Simulation summary

| Crystal | Space group | Case | Functional | Remark | Mean electron mass [m_e] |
|---|---|---|---|---|---|
| MgCdCu4Si2Se8 | Pm | +2% biaxial strain in the (001) plane, other dimensions held | PBE | - | 0.10 |
| Ge₅SiN₈ | F4̄3m | +4.5% uniaxial strain along [111] | PBE+D3(BJ) | - | 0.35 |
| CdPbTe2 | P3m1 | - | r²SCAN | - | 0.33 |
| Li₄NH | I4₁/a | -1% biaxial strain in the (100) plane | PBEsol | - | 0.48 |
| Cd₃Mg₄O₇ | Imm2 | - | PBEsol | - | 0.24 |
| Al2B2N3P | Amm2 | - | PBE | doubtful: the gap is so narrow that the bands may be inverted | 0.28 |
| Ge2ZrSiO6 | Pmm2 | on the lattice of Ge2ZrTiO6 | r²SCAN | - | 0.42 |
| WMoS₂Se₂ | P3m1 | at 1 GPa | GLLB-SC | - | 0.55 |
| SnF₂Br₂ | Cmmm | -2.4% biaxial strain in the (010) plane | rVV10 | - | 0.32 |
| Li₃AlH₆ | R3̄ | +1% uniaxial strain along [0001] | AM05 | - | 0.63 |
| Ge₃Si₃N₈ | C2 | -1.2% biaxial strain in the (010) plane | PBE+D3(BJ) | - | 0.40 |
| orthorhombic GeS | - | +3.6% biaxial strain in the (100) plane, other dimensions held | rev-vdW-DF2 | - | 0.31 |
| In2Al2P3As | R3m | -1.2% biaxial strain in the (0001) plane | RPBE | - | 0.28 |
| Mg₃CdZn₄O₈ | Pm | +2% uniaxial strain along [001] | PBE+D4 | - | 0.20 |
| Y2GeSiO7 | Cm | +1.5% uniaxial strain along [001] | vdW-DF-cx | - | 0.48 |
| In₂GaAlSe₆ | Cm | - | r²SCAN | - | 0.15 |
| monoclinic Rb₂MoO₄ | - | - | PBE | doubtful | 2.09 |
| vacancy-ordered double perovskite Rb₂SnBr₆ | Fm3̄m | -2.25% biaxial strain in the (001) plane, other dimensions held | r²SCAN | - | 0.33 |
| TiSn2SiO8 | P3m1 | at 3 GPa | PBE+U | - | 0.83 |
| Hf₂ZrTiS₈ | P4̄2m | at 7.5 GPa | PBE | doubtful | 0.56 |
| PbSiP₂ | R3m | - | optB88-vdW | - | 0.32 |
| W4S3Se5 | P3m1 | +2.25% uniaxial strain along [0001], other dimensions held | r2SCAN+D3(BJ) | - | 0.41 |
| Ti₂N₂O | Cmc2₁ | +2% uniaxial strain along [100] | PBEsol | doubtful: the k-points may have missed a band edge, or a crossing of bands | 1.00 |
| Te₂Ta₂Se₉ | Fdd2 | - | r²SCAN | - | 0.95 |